Computed values

Formula  Case  Method  Remark  r(Mo···F) of the scissile bond in the transition structure [Å]  Transition-state F–Al distance for the bond being formed [Å]  Bader charge on the adsorbate in the transition state (net) [e]  ZPE correction to the forward barrier [eV]
Langmuir–Hinshelwood step MoOF4* + Al* → MoOF3* + AlF* on the (110) surface of Mo precovered with 14.3 Al per nm²  1.12 nm² cell  rev-vdW-DF2  the saddle has no imaginary mode on a rigid slab  2.49  2.76  -3.08  -0.01